Simulation summary

When a surface Ru atom (bonded to 2 H and 9 Ru; level with the adsorbate-free surface's top heavy atom; one of 3 alike) beside reacted Ti(NMe2)4 (turned into C8H25N4Ti (with H from the slab, with no bond to the surface)) on ruthenium (0001) bearing a complete H adlayer in the fcc positions (coverage 0.99 × 10¹⁴ cm⁻²) is calculated with r2SCAN on r2SCAN+rVV10 geometries (remark: other products may be lower), the Bader charge on Ru in the ground state is 0.07 e and the Bader atomic charge q(Ru) in the core-hole final state, hole charge counted is -0.23 e.